First-principles data

Ag2InSn in Cmmm, No. 65 by PW91 => ΔEf 0.04 eV atom⁻¹
infinite-layer CaFeO2 in P4/mmm, No. 123, at the lattice parameters of CaCuO2 by DFT (PBEsol) => longitudinal acoustic velocity (polycrystalline average) 6.984 km s⁻¹, transverse wave speed cT in a polycrystalline solid 4.165 km s⁻¹, Debye temperature (elastic) 607.6 K
Au2ZnSnSe4 in I-42m by DFT (r2SCAN) (remark: doubtful: it includes the strain energy of another functional's geometry) => energy relative to the I-4 ordering 17.61 meV per atom
gallium mononitride in P6_3/mmc, No. 194 by DFT (PBE) (remark: doubtful: it includes the strain energy of another functional's geometry) => E − EWZ 607.9 meV per atom